DFT results

compound & space group & case & method & remark & result \\
\hline
Sc2IrPtAl4 & Amm2 & - & r2SCAN meta-GGA & - & electric field gradient (EFG) Vzz at iridium nuclei -5.73 ×10²¹ V/m²; η of the EFG at Ir 0.83; abs(CQ) for Ir 113 MHz; Ir NQR frequency ν_NQR (highest line) 62.8 MHz; electric field gradient (EFG) Vzz at platinum nuclei 11.7 ×10²¹ V/m²; η of the EFG at Pt 0.53 \\
Rb3CeBi2S6 & C2/m & - & r2SCAN+rVV10 & - & electric field gradient (EFG) Vzz at bismuth nuclei -0.98 ×10²¹ V/m²; η of the EFG at Bi 0.01; abs(CQ) for Bi 10.0 MHz; Bi NQR frequency ν_NQR (highest line) 1.67 MHz \\
Pu2(CN2)N2 & P-3m1 & - & r2SCAN meta-GGA & - & E_coh 5.84 eV/atom; D_calc 9.03 g/cc \\
Sc2CoP & Amm2 & - & r2SCAN + SOC & - & orbital magnetic moment of cobalt with spins along c 0.057 μB \\
a-Si17Sb18Se33.1S31.9 (at.%) & - & - & HSE06 hybrid DFT & a learned potential made the glass; the network and its density may be an artifact of the potential & calculated band gap Eg excluding band-tail states 2.769 eV \\
NaTa3O8 & Ibam & Mn on Ta's site, site 8j at 0.24 0.26 0 & r2SCAN with HSE06 band edges & - & trap level Et − Ev (1+/2+) 0.56 eV; trap depth Ec − Et (1+/2+) 3.67 eV \\
K2CaSi2O5(CO3) & P6322 & temp. 300 K & r2SCAN meta-GGA & - & phonon thermal conductivity in the a direction inside one 100 nm grain 2.7 W m-1 K-1; phonon thermal conductivity in the b direction inside one 100 nm grain 2.7 W m-1 K-1; lattice contribution to the thermal conductivity along c within one grain of size 100 nm 1.3 W m-1 K-1 \\
BaLa2Sc2O7 & P42/mnm & Y on Ba's site, in the growth that favours it most & r2SCAN with HSE06 band edges & further charges may be stable & defect formation enthalpy with the Fermi energy at midgap 0.18 eV \\
SnS monolayer supported on Ti(0001) & - & - & r2SCAN+rVV10 & the sheet didn't stay whole & equilibrium interlayer distance deq 1.727 Å \\
BaHfGe2O7 & C2 & - & r2SCAN meta-GGA & - & Ba RMS displacement per axis at 298 K 0.089 Å; Hf RMS displacement per axis at 298 K 0.064 Å; Ge RMS displacement per axis at 298 K 0.066 Å; O RMS displacement per axis at 298 K 0.093 Å \\
ScSbTe3 & Pnma & - & r2SCAN + SOC & The undoped crystal's own electrons and holes change the coefficient by 10 μV/K or more up to 10¹⁸ per cm³ at 600 K and up to 10¹⁹ at 900 K, and the second set's often at heavier doping and lower temperature too. Those values hang on the gap, and on giving electrons and holes the same relaxation time. r2SCAN usually makes a gap too narrow. HSE06 gives these bands a gap of 0.95 eV & intrinsic thermopower at 300 K with a scattering rate proportional to the density of states 57 uV/K \\
NbV3O8 & Cm & - & r2SCAN+U & - & root-mean-square displacement of oxygen atoms along a at 298 K 0.081 Å; rms displacement of O along the b axis at 298 K 0.087 Å; square root of the c-axis mean-square displacement (MSD) of O at 298 K 0.084 Å \\